Calculated properties

1. an O vacancy with added 2 F near the interface of amorphous HfO2 on amorphous InGaZn4O7, 6.7 Å into the amorphous InGaZn4O7 from interface 1: HISS (remark: one site in one model; shallow levels aren't counted; a nearby site is lower; a lower state of another sort isn't counted) Fermi-level-independent charge state in the band gap of amorphous InGaZn4O7 0.00 e
2. O vacancy with added F near the amorphous Al2O3/amorphous InGaZn4O7 interface, 1.9 Å into the amorphous Al2O3 from interface 1: HSE06 (remark: one site in one model; shallow levels aren't counted) Fermi-level-independent charge state in the band gap of amorphous InGaZn4O7 1 e